DFT results

r²SCAN+rVV10 run on individual W adatom at the Ag(111) B-step with triangular microfacets (remark: this method missed its lab check on metal adatoms; one such structure, met by chance) finished: adsorption energy of the atom from vacuum, after it has incorporated into or reconstructed the surface = -4.062 eV
r²SCAN+rVV10 run on V monomer on Cu(110) (remark: this method missed its lab check on metal adatoms; one such structure, met by chance) finished: adsorption energy of the atom from vacuum, after it has incorporated into or reconstructed the surface = -3.705 eV
r²SCAN+rVV10 run on single Mo adatom on S-covered Pt(111) (θ_S = 0.25 ML) (remark: this method missed its lab check on metal adatoms; the program warned about an electronic state; the added element's arrangement is assumed; one such structure, met by chance) finished: adsorption energy of the atom from vacuum, after it has incorporated into or reconstructed the surface = -4.198 eV
r²SCAN+rVV10 run on individual Zr adatom at the Al(111) B-step with triangular microfacets (remark: this method missed its lab check on metal adatoms; one such structure, met by chance) finished: adsorption energy of the atom from vacuum, after it has incorporated into or reconstructed the surface = -6.383 eV